Sc₂AlInN₄ (Cm); DFT-HSE06; theoretical electronic band gap: 2.5 eV
Ag₅Zn₈ (I4̄3m), Cd_Zn defect (12-fold site), 1 in 16; DFT (LDA) (remark: doubtful: it includes the strain energy of another functional's geometry); substitution energy: 0.1 eV
Mg3ZnCd4S8 (Pm); DFT (LDA); electron effective mass m*: 0.17 m_e
3R-molybdenum disulphide (R3m), two-dimensional (2D) nanosheet, 1 layer; PET-OMAD-S+D3(BJ) (machine-learned potential); formation enthalpy: -0.9 eV atom⁻¹